When CsK2Cl3 [P-3m1] is calculated with vdW-DF-cx, the average volume per atom is 34.5 Å³/atom.